Calculated properties

surface reaction H2(ad) → 2 H(ad) on Mo(110) with coadsorbed CH2CHCHCH2 (1.8 nm⁻²), supercell area of 1.12 nm²
functional: RPBE//rev-vdW-DF2
remark: the layer has a lower arrangement that the search missed
activation barrier relative to the adsorbed reactant: 0.13 eV
E_TS − E(separately adsorbed products): 1.15 eV
transition-state level on the energy profile, with the gas-phase reactant as zero: -0.09 eV

the reaction Rh(CH2CHCH2)3* → Rh(CH2CHCH2)2(CH2CHCH)* + H* on Rh(111) precovered with 10.2 O per nm², 1.57 nm² cell
functional: rev-vdW-DF2
remark: this method missed its lab check on clean surfaces' barriers; an adsorbed state may be short-lived
activation barrier relative to the adsorbed reactant: 0.70 eV

reaction Al(CH3CH(CH2)CH3)3* → Al(CH3CH(CH2)CH3)2* + CH3CH(CH2)CH3* on Al-terminated RuAl(100) precovered with 2.5 (Cp) per nm², supercell area of 1.61 nm²
functional: rev-vdW-DF2
remark: this method missed its lab check on clean surfaces' barriers
activation barrier relative to the adsorbed reactant: 0.77 eV
transition-state level on the energy profile, with the gas-phase reactant as zero: -0.16 eV

CHCCHC* → CCHCC* + H* on θ-CuAl2(101) (Al/Cu-terminated)
functional: rev-vdW-DF2
remark: this method missed its lab check
activation barrier relative to the adsorbed reactant: 1.59 eV

H loss from Si3H8* to form SiH3SiH2SiH2* and H* on the Si-terminated (111) facet of C54-type TiSi2 already bearing 15.4 F adatoms per nm², supercell area of 1.36 nm²
functional: r²SCAN+rVV10//rev-vdW-DF2
remark: the same calculation in rev-vdW-DF2 missed its lab check on clean surfaces' barriers; the surface itself rearranges; the layer rearranges into a lower form than its reference; an adsorbed state may be short-lived; it may split as it lands; the layer has a lower arrangement that the search missed; counts from the reactant's rearranged layer; may include a further rebuilding of the surface
activation barrier relative to the adsorbed reactant: 1.47 eV

the reaction Ru(EtCp)2* → Ru(cyclo[C(CH2CH3)CCHCHCH])(EtCp)* + H* on Ru(10-15) precovered with 1.2 (EtCp) per nm², 1.69 nm² cell
functional: optB88-vdW//rev-vdW-DF2
remark: the same calculation in rev-vdW-DF2 missed its lab check on clean surfaces' barriers; an adsorbate's ring lies on the surface, and has nearly left its metal; an adsorbed state may be short-lived
activation barrier relative to the adsorbed reactant: 0.61 eV

SiClOCH(CH3)2* → CH3CH(CH3)O* + SiCl* on Si/Ti-terminated Ti5Si3(0001)
functional: optB88-vdW//rev-vdW-DF2
remark: the same calculation in rev-vdW-DF2 missed its lab check; the program warned about an electronic state; the barrier may be too low, as DFT didn't follow the whole path
activation barrier relative to the adsorbed reactant: 0.59 eV

surface reaction CCH2CHCC_ads → CCHCHCC_ads + H_ads on single-crystal Ir(100)
functional: optB88-vdW//rev-vdW-DF2
remark: the same calculation in rev-vdW-DF2 missed its lab check
activation barrier relative to the adsorbed reactant: 0.91 eV